Calculated properties

* NiFeVO5 (C2/c, No. 15): a study of an altermagnet's splitting in HSE06 (with r2SCAN+U's k-mesh correction) (remark: from a coarse k-mesh) average altermagnetic spin splitting (HSE06) 0.075 eV
* BiAlTe3 (R3m): r2SCAN+rVV10 calculated minimum vertical gap of the isolated monolayer minus its band gap 0.09 eV, isolated-layer ionization energy IE (work function if metallic) 5.20 eV, ΔE_vac across an isolated layer 0.74 eV, calculated band gap increase from bulk to freestanding monolayer 0.20 eV, areal magnetization of an isolated monolayer 0 μB per nm²
* Cs7Fe2F11 (Cmmm, No. 65), element: Fe: PBEsol+U+V (U and V by linear response) PBEsol+U+V band gap 3.76 eV
* TlAsTe2 (R-3m): r2SCAN+rVV10 ΔH_f -0.12 eV atom⁻¹